{"formula": "elementary step Mo(NH)(CO)3* → Mo(NH)(CO)2* + CO* on the Mo/N termination of β-Mo2N(001)", "xc": "optB88-vdW//rev-vdW-DF2", "remark": "the same calculation in rev-vdW-DF2 missed its lab check; only an estimate, as no saddle converged", "transition-state energy relative to the adsorbed reactant [eV]": 0.36}
{"formula": "SiCl3CH3(ads) → CH3(ads) + SiCl3(ads) on Ru(0001)", "xc": "RPBE//rev-vdW-DF2", "remark": "further bonds break past the saddle; the reactant is unbound in this method, so this means little", "transition-state energy relative to the adsorbed reactant [eV]": 0.83}
{"formula": "SiHCl* → SiH* + Cl* on Ir(111)", "xc": "r²SCAN+rVV10//rev-vdW-DF2", "remark": "the same calculation in rev-vdW-DF2 missed its lab check", "transition-state energy relative to the adsorbed reactant [eV]": 0.17}
{"formula": "MoOI* → MoO* + I* on Mo(321)", "xc": "rev-vdW-DF2", "remark": "this method missed its lab check; an earlier saddle may be higher", "transition-state energy relative to the adsorbed reactant [eV]": 0.11}
{"formula": "SiHOC(CF3)(CHC(CF3)(O))* → hfac* + SiH* on Rh(111)", "case": "hfac: hexafluoroacetylacetonate", "xc": "r²SCAN+rVV10//rev-vdW-DF2", "remark": "the same calculation in rev-vdW-DF2 missed its lab check; the slab's lower magnetic state isn't used", "transition-state energy relative to the adsorbed reactant [eV]": 0.70}
{"formula": "reaction Ti(CH3)2(Cp)* → Ti(CH3)2* + (Cp)* on Si-terminated C54-TiSi2(111)", "xc": "optB88-vdW//rev-vdW-DF2", "remark": "the same calculation in rev-vdW-DF2 missed its lab check; the path may rise further; only an estimate, as no saddle converged", "transition-state energy relative to the adsorbed reactant [eV]": 1.08}
{"formula": "the reaction CH3O* → HCHO* + H* on Al/Ir-terminated IrAl(110)", "xc": "RPBE//rev-vdW-DF2", "transition-state energy relative to the adsorbed reactant [eV]": 1.01}
{"formula": "decomposition SiH2I* → SiHI* + H* over Si-terminated IrSi(011), indexed with b < a < c", "xc": "r²SCAN+rVV10//rev-vdW-DF2", "remark": "the same calculation in rev-vdW-DF2 missed its lab check", "transition-state energy relative to the adsorbed reactant [eV]": 0.26}
{"formula": "surface reaction NH(ads) → H(ads) + N(ads) on Co/Si-terminated CoSi2(110)", "xc": "optB88-vdW//rev-vdW-DF2", "remark": "the same calculation in rev-vdW-DF2 missed its lab check", "transition-state energy relative to the adsorbed reactant [eV]": 1.67}
{"formula": "surface decomposition of SiCl3I* to SiCl2I* + Cl* on the Si termination of tetragonal-phase MoSi2(112)", "xc": "RPBE//rev-vdW-DF2", "remark": "the reactant is unbound in this method, so this means little", "transition-state energy relative to the adsorbed reactant [eV]": 0.78}
{"formula": "dissociation of adsorbed CH3CH2CH2CH3 into CH3CH2CH2CH2* and H* on Si-terminated Mo3Si(110)", "xc": "rev-vdW-DF2", "remark": "this method missed its lab check; the barrier may be too low, as DFT didn't follow the whole path", "transition-state energy relative to the adsorbed reactant [eV]": 1.10, "transition-state level on the energy profile, with the gas-phase reactant as zero [eV]": 0.68}
{"formula": "the reaction SiN* → N* + Si* on Ru/Si-terminated CsCl-type RuSi(110)", "xc": "RPBE//rev-vdW-DF2", "remark": "the saddle has no imaginary mode on a rigid slab", "transition-state energy relative to the adsorbed reactant [eV]": 1.16}